According to r2SCAN-D4//ωB97X-D3(BJ), the gas-phase dissociative ionization e⁻ + Al(EtCp)Me → Al(EtCp)⁺ + CH3 + 2 e⁻ (remark: not checked against measurements) has a thermodynamic energy threshold E<sub>thr</sub> at 0 K of 8.30 eV.
According to B2GP-PLYP-D3(BJ)//ωB97X-D3(BJ), the gas-phase dissociative ionization e⁻ + RuI2(CO)4 → RuI2(CO)3 + CO⁺ + 2 e⁻ (remark: not checked against measurements) has a thermodynamic energy threshold E<sub>thr</sub> at 0 K of 15.41 eV.
At the a collision-limit estimate on r2SCAN-D4//PBE0-D3(BJ) level, the gas-phase reaction ZrCp2(OH)2 → ZrCp2(OH) + OH (remark: not checked against measurements) shows a log10 of an upper bound on the high-pressure rate constant in s⁻¹ at 200 °C of -29.0, a log10 of an upper bound on the high-pressure rate constant in s⁻¹ at 300 °C of -20.7 and a log10 of an upper bound on the high-pressure rate constant in s⁻¹ at 400 °C of -14.9.
According to r2SCAN+rVV10, vacancy-compensated Ba-doped Pca2₁ ZrO<sub>2</sub>, Ba on 3.12% of cation sites and vacancies on 1.56% of O sites ((111) film, +2% biaxial strain, one Zr<sub>31</sub>BaO<sub>63</sub> SQS) has an average dynamical charge of Ba, Born (transverse) of 2.84 e, an average dynamical charge of Zr, Born (transverse) of 5.35 e and an average dynamical charge of O, Born (transverse) of -2.68 e.
According to HSE06 on r2SCAN geometries, a Ga atom (neighbours O at 1.87, 1.88, 2.08 and 2.09 Å; nearest metal Zn at 2.85 Å; 1.94 Å from the defect) with the most spin in its sphere at an O vacancy (charge +1; the missing O was bonded to 1 Ga and 3 Zn; nearest metals Ga at 1.9 Å, Zn at 2.2 Å, Zn at 2.3 Å, Zn at 2.5 Å and Zn at 3.5 Å) in amorphous gallium zinc oxide with an atomic Ga:Zn ratio of 1:2 (remark: a learned potential made the glass; it may ionize in a larger cell; this form is never the stable one in HSE06) has a N<sub>s</sub>↑ − N<sub>s</sub>↓ in the atom's PAW sphere of 0.138 electrons, a l = 1 projected spin population in the atom's PAW augmentation sphere of 0.091 electrons and a d component of the site-projected spin magnetisation (PAW sphere) of 0.004 electrons.
At the PBEsol (partly with r2SCAN force constants) + T-matrix and Boltzmann transport level, Ti<sub>Al</sub> in B3 AlAs (charge state +1, free-carrier scattering neglected) (remark: the same calculation in r2SCAN missed its lab check on dopants that give free carriers; the defect's scattering is probably a little low) shows a κ<sub>ph</sub> (T = 300 K, n<sub>def</sub> = 1 × 10¹⁷ cm⁻³) of 70.4 W/m-K, a κ<sub>ph</sub> (T = 300 K, n<sub>def</sub> = 1 × 10¹⁸ cm⁻³) of 69.3 W/m-K, a lattice heat conductivity for 1 × 10¹⁹ defects per cubic centimeter at 300 K of 60.9 W/m-K, a lattice contribution to the thermal conductivity at 300 K with 1 × 10²⁰ defects per cm³ of 33.8 W/m-K and a lattice part of the thermal conductivity at 300 K with 1 × 10²¹ defects per cm³ of 12.2 W/m-K.
According to scalar-relativistic r2SCAN, the isolated neutral Cl–V diatomic system (most stable electronic state found, plus sign indicates excess positive charge on the V side) has an electric dipole moment at an internuclear distance of 1.1 Å of 0.73 D, an electric dipole moment at an internuclear distance of 1.2 Å of 0.52 D, an electric dipole moment at an internuclear distance of 1.3 Å of 0.94 D, an electric dipole moment at an internuclear distance of 1.4 Å of 1.08 D, an electric dipole moment at an internuclear distance of 1.5 Å of 1.29 D and an electric dipole moment at an internuclear distance of 1.6 Å of 1.48 D.
According to PBE0-D3(BJ), gaseous Zr(CH3)2Cp2 has a minimum Zr–C distance between the central atom and the ligands of 2.269 Å, a largest central-atom-to-ligand Zr-C bond distance of 2.544 Å, a q(Zr) from IAO population analysis, central atom of 1.31 e and an atoms-in-molecules (AIM) charge of the central Zr of 2.10 e.
According to r2SCAN+rVV10, initially bare Si0.5Ge0.5(100), with buckled dimers (p(2×2)), after adsorbing 1.6 HCl per nm² (1.23 nm^2 surface supercell) (remark: one random arrangement of the alloy) has a mean net atomic charge (Bader) before modification, surface Si that gains 1 added Cl neighbors of 0.11 e, a final-state mean Bader charge of surface silicon bonded to 1 added Cl of 0.91 e, a pre-modification mean length of intact back-bonds to Ge and Si at surface Si sites that receive 1 added Cl of 2.385 Å and a mean bond length of the unbroken Si–Ge and Si–Si backbonds after surface modification (surface Si bound to 1 of the added Cl atoms) of 2.420 Å.
At the r2SCAN-D4/SMD//B3LYP-D4 level, the hydrolysis of the Si–C bond in Si(OH)<sub>3</sub>-CH<sub>2</sub>SiH<sub>3</sub> (a cluster model of SiC or SiCO) by water in aqueous solution (neat H₂O, associative path, 4 added explicit H₂O) (remark: this method missed its lab check) shows a complexation free energy at 25 °C (reactant complex minus separated reactants) of 6.5 kJ mol⁻¹, a ΔG<sub>TS1</sub> vs. isolated reactants (Si–O bond making plus 2 H transfers, T = 25 °C) of 82.5 kJ mol⁻¹, a G(adduct intermediate) − G(separated reactants) at 25 °C of 86.4 kJ mol⁻¹, a G<sub>rel</sub>(TS2) at 25 °C (Si–C bond rupture and H transfer, separated reactants = 0) of 163.7 kJ mol⁻¹ and a Gibbs energy ΔG of the post-reactive complex relative to the reactants at infinite separation (25 °C) of -71.7 kJ mol⁻¹.
At the HSE06 (partly with r2SCAN force constants) + T-matrix and Boltzmann transport level, interstitial O in beta-Si3N4 (P63/m) (charge -2, no free-carrier scattering, 1e20 defects/cm³) (remark: the same calculation in r2SCAN missed its lab check on dopants that give free carriers; the defect's scattering is probably a little low; this method makes the pure crystal's conductivity far too high) shows a lattice thermal conductivity perpendicular to the c axis at 300 K of 85.6 W/m-K and a κ<sub>L</sub> ∥ c at 300 K of 165 W/m-K.
According to LDA on r2SCAN+rVV10 geometries, an unsupported 4-cation-layer HfO<sub>2</sub> (110) slab cleaved from the tetragonal P42/nmc phase (2 O removed from each face of the 26 Å² slab cell with 2 F added for each one, indexed using cell edges of 3.6, 3.6 and 5.2 Å) (remark: not checked against measurements; the film left that phase as it relaxed, and what it became depends on the search) has a slab excess energy over the bulk crystal and isolated HF and H<sub>2</sub>O at 0 K, divided by the combined area of both faces of -1.707 J/m^2, a relative energy (references: monoclinic P21/c bulk, free HF and free H<sub>2</sub>O, 0 K) of -578.2 meV per cation and an unsigned vacuum potential jump ΔV<sub>vac</sub> between opposite faces of 0.00 eV.